{"compound": "CoSi2(001)/Pca2_1-Hf0.5Zr0.5O2(001)/CoSi2(001) junction in short circuit with Si termination of both electrodes", "system": "t = 6 cation layers, ordered alloy, fluorite CoSi2 strain-matched to the film, abrupt monodomain model, P = 0 for cubic fluorite", "method": "RPBE on r2SCAN+rVV10 geometries", "remark": "not checked against measurements; the electrode is strained by up to 5.1%; the film is so thin that its interfaces distort its middle", "E_z in the film (+z along the out-of-plane polarization) [MV/cm]": -0.5}
{"compound": "short-circuited metal-insulator-metal stack (metal: Pt(111), insulator: wurtzite Al0.67Sc0.33N(0001))", "system": "film: 16 cation layers, single domain, alloy ordering: zigzag minority-cation chains, electrodes: FCC Pt strained to film, interfaces: abrupt", "method": "LDA on r2SCAN+rVV10 geometries", "remark": "not checked against measurements", "E_z in the film (+z along the out-of-plane polarization) [MV/cm]": 0.8}
{"compound": "short-circuited Pt(001)/PbTiO3(001)/Pt(001) capacitor with a tetragonal P4mm film", "system": "17 cation planes thick, ending in TiO2, fcc Pt strained to fit the film, abrupt single-domain model", "method": "RPBE on r2SCAN+rVV10 geometries", "remark": "not checked against measurements; a band edge may be pinned at the Fermi level", "E_z in the film (+z along the out-of-plane polarization) [MV/cm]": -1.5}
{"compound": "capacitor at V = 0 (film: wurtzite Al0.67Sc0.33N (0001), both electrodes: TiN (111) with Ti termination)", "system": "8 cation planes thick, ordered alloy with zigzag chains of the rarer cation, rock-salt TiN strained to fit the film, abrupt single-domain model, with 1 N added for each outermost cation at its top interface, polarized away from the top interface", "method": "RPBE on r2SCAN+rVV10 geometries", "remark": "not checked against measurements; the electrode is strained by up to 5.6%; an electrode reconstructed", "E_z in the film (+z along the out-of-plane polarization) [MV/cm]": -2.6}
{"compound": "short-circuited Ir(001)/BaTiO3(001)/Ir(001) capacitor with a tetragonal P4mm film", "system": "17 cation planes thick, ending in BaO, fcc Ir strained to fit the film, abrupt single-domain model", "method": "r2SCAN+rVV10", "remark": "not checked against measurements; carriers spilled into the film in r2SCAN+rVV10, so barriers and fields reflect a pinned band edge, not the interface", "E_z in the film (+z along the out-of-plane polarization) [MV/cm]": 3.3}
{"compound": "a shorted capacitor of wurtzite GaN (0001) between W-ended WN(0001) electrodes", "system": "8 cation planes thick, NiAs-type WN strained to fit the film, single domain", "method": "PBEsol on r2SCAN+rVV10 geometries", "remark": "not checked against measurements; an interface reacted; carriers spilled into the film in r2SCAN+rVV10, so barriers and fields reflect a pinned band edge, not the interface", "E_z in the film (+z along the out-of-plane polarization) [MV/cm]": 2.9}
{"compound": "a shorted capacitor of polar (Pca21) Hf0.5Zr0.5O2 (111) between Ru(0001) electrodes", "system": "6 cation planes thick, ordered alloy, hcp Ru strained to fit the film, abrupt single-domain model, polarization counted from cubic fluorite, with 1/2 O added and 1/2 H added for each outermost cation at its top interface, polarized toward the top interface", "method": "r2SCAN+rVV10", "remark": "not checked against measurements; the film became distorted at an interface", "E_z in the film (+z along the out-of-plane polarization) [MV/cm]": 4.3}
{"compound": "t-BaTiO3(001) (space group P4mm) between TiC(001) electrodes in short circuit", "system": "16 cation planes thick, ending in TiO2 below and BaO above, rock-salt TiC strained to fit the film, abrupt single-domain model, polarized toward the top interface", "method": "LDA on r2SCAN+rVV10 geometries", "remark": "not checked against measurements; the electrode is strained by up to 8.2%; a band edge may be pinned at the Fermi level", "E_z in the film (+z along the out-of-plane polarization) [MV/cm]": -1.6}
{"compound": "capacitor at V = 0 (film: wurtzite AlN (0001), both electrodes: TiC (111) with C termination)", "system": "film: 8 cation layers, single domain, electrodes: cubic (B1) TiC strained to film, interfaces: abrupt", "method": "LDA on r2SCAN+rVV10 geometries", "remark": "not checked against measurements", "E_z in the film (+z along the out-of-plane polarization) [MV/cm]": 13.7}
{"compound": "MFM capacitor at V = 0 (film: Pca21 Hf0.5Zr0.5O2 (001), both electrodes: MoN (0001) with N termination)", "system": "8-cation-layer film, cation-ordered, MoN electrodes (NiAs structure) strained to the film's lattice, monodomain, sharp interfaces, polarization referenced to the cubic fluorite phase", "method": "PBEsol on r2SCAN+rVV10 geometries", "remark": "not checked against measurements; the electrode is strained by up to 8.1%; an electrode reconstructed", "E_z in the film (+z along the out-of-plane polarization) [MV/cm]": 2.0}
{"compound": "capacitor at V = 0 (film: wurtzite Zn0.67Mg0.33O (0001), both electrodes: TiN (111) with Ti termination)", "system": "8 cation monolayers, zigzag-chain minority-cation order, rs-TiN epitaxially strained to the film, single-domain state", "method": "r2SCAN+rVV10", "remark": "not checked against measurements; the electrode is strained by up to 6.1%; an interface reacted; carriers spilled into the film in r2SCAN+rVV10, so barriers and fields reflect a pinned band edge, not the interface", "E_z in the film (+z along the out-of-plane polarization) [MV/cm]": 9.0}
{"compound": "wurtzite-structured AlN(0001) thin film with nitrogen-terminated WN(0001) top and bottom electrodes shorted together", "system": "single-domain film of 8 cation layers, abrupt interfaces, NiAs-type WN coherently strained to the film", "method": "RPBE on r2SCAN+rVV10 geometries", "remark": "not checked against measurements; an electrode reconstructed; sensitive to spin", "E_z in the film (+z along the out-of-plane polarization) [MV/cm]": 0.5}
{"compound": "a shorted capacitor of wurtzite Al0.67Sc0.33N (0001) between Re(0001) electrodes", "system": "8 cation planes thick, ordered alloy with zigzag chains of the rarer cation, hcp Re strained to fit the film, abrupt single-domain model", "method": "PBEsol in Quantum ESPRESSO on r2SCAN+rVV10 geometries", "remark": "not checked against measurements", "E_z in the film (+z along the out-of-plane polarization) [MV/cm]": 0.7}
{"compound": "MFM capacitor at V = 0 (film: Pca21 ZrO2 (001), both electrodes: Cu (111))", "system": "t_FE = 8 cation layers, Cu (fcc) strained to the FE, abrupt interfaces, single domain, P referenced to Fm-3m fluorite", "method": "PBEsol on r2SCAN+rVV10 geometries", "remark": "not checked against measurements", "E_z in the film (+z along the out-of-plane polarization) [MV/cm]": 1.6}
{"compound": "capacitor at V = 0 (film: wurtzite Al0.67Sc0.33N (0001), both electrodes: RuAl (001) with Ru termination)", "system": "8 cation layers thick, ordered alloy with zigzag minority-cation chains, CsCl-type RuAl strained to match the film, abrupt interfaces, single domain", "method": "LDA on r2SCAN+rVV10 geometries", "remark": "not checked against measurements; the electrode is strained by up to 5.5%", "E_z in the film (+z along the out-of-plane polarization) [MV/cm]": -3.3}
{"compound": "short-circuited metal-insulator-metal stack (metal: Au(111), insulator: wurtzite Al0.67Sc0.33N(0001))", "system": "film: 8 cation layers, single domain, alloy ordering: zigzag minority-cation chains, electrodes: FCC Au strained to film, interfaces: abrupt", "method": "PBEsol in Quantum ESPRESSO on r2SCAN+rVV10 geometries", "remark": "not checked against measurements; an electrode reconstructed", "E_z in the film (+z along the out-of-plane polarization) [MV/cm]": -3.6}
{"compound": "capacitor at V = 0 (film: wurtzite AlN (0001), both electrodes: TaC (111) with Ta termination)", "system": "film: 8 cation layers, single domain, electrodes: cubic (B1) TaC strained to film, interfaces: abrupt", "method": "self-consistent HSE06 on r2SCAN+rVV10 geometries", "remark": "not checked against measurements; a hybrid is unreliable in the metal", "E_z in the film (+z along the out-of-plane polarization) [MV/cm]": -6.7}
{"compound": "short-circuited metal-insulator-metal stack (metal: Mo(110), insulator: wurtzite AlN(0001))", "system": "6-cation-layer monodomain film, abrupt interfaces, body-centered cubic molybdenum strained to match", "method": "TASK on r2SCAN+rVV10 geometries", "remark": "not checked against measurements; the film is so thin that its interfaces distort its middle", "E_z in the film (+z along the out-of-plane polarization) [MV/cm]": 5.4}
{"compound": "short-circuited metal-insulator-metal stack (metal: Al(001), insulator: wurtzite Al0.67Sc0.33N(0001))", "system": "film: 8 cation layers, single domain, alloy ordering: zigzag minority-cation chains, electrodes: FCC Al strained to film, interfaces: abrupt", "method": "PBEsol on r2SCAN+rVV10 geometries", "remark": "not checked against measurements; an electrode reconstructed", "E_z in the film (+z along the out-of-plane polarization) [MV/cm]": 3.2}
{"compound": "HfO2(100) thin-film capacitor (tetragonal P42/nmc polymorph) with Ti-terminated TiN(111) electrodes at zero bias (short circuit)", "system": "8 cation planes thick, clamped to the polar phase's lattice, pseudocubic indices, fourfold axis in the plane along the polar phase's long axis, rock-salt TiN strained to fit the film, abrupt single-domain model", "method": "TASK on r2SCAN+rVV10 geometries", "remark": "not checked against measurements", "through-thickness electric field in the film (absolute value) [MV/cm]": 0.0}
{"compound": "short-circuited V(001)/PbTiO3(001)/V(001) capacitor with a tetragonal P4mm film", "system": "monodomain ferroelectric of 17 cation planes with PbO terminations, bcc vanadium epitaxially strained to it, atomically sharp interfaces", "method": "PBEsol on r2SCAN+rVV10 geometries", "remark": "not checked against measurements; the electrode is strained by up to 7.9%; carriers spilled into the film in r2SCAN+rVV10, so barriers and fields reflect a pinned band edge, not the interface", "E_z in the film (+z along the out-of-plane polarization) [MV/cm]": 0.1}
{"compound": "capacitor at V = 0 (film: wurtzite Al0.67Sc0.33N (0001), both electrodes: TiC (111) with C termination)", "system": "8 cation monolayers, zigzag-chain minority-cation order, rs-TiC epitaxially strained to the film, single-domain state", "method": "PBEsol on r2SCAN+rVV10 geometries", "remark": "not checked against measurements; the electrode is strained by up to 7.1%; an electrode reconstructed; an interface reacted; a band edge is near the Fermi level in r2SCAN+rVV10, so carriers may spill into the film", "E_z in the film (+z along the out-of-plane polarization) [MV/cm]": -7.8}
{"compound": "a shorted capacitor of tetragonal (P42/nmc) Hf0.5Zr0.5O2 (100) between Mo(110) electrodes", "system": "8 cation planes thick, ordered alloy, clamped to the polar phase's lattice, pseudocubic indices, fourfold axis in the plane along the polar phase's long axis, bcc Mo strained to fit the film, abrupt single-domain model", "method": "r2SCAN+rVV10", "remark": "not checked against measurements", "through-thickness electric field in the film (absolute value) [MV/cm]": 0.1}
{"compound": "short-circuited Pd(001)/PbTiO3(001)/Pd(001) capacitor with a tetragonal P4mm film", "system": "17 cation planes thick, ending in TiO2, fcc Pd strained to fit the film, abrupt single-domain model", "method": "PBEsol on r2SCAN+rVV10 geometries", "remark": "not checked against measurements; carriers spilled into the film in r2SCAN+rVV10, so barriers and fields reflect a pinned band edge, not the interface", "E_z in the film (+z along the out-of-plane polarization) [MV/cm]": -3.1}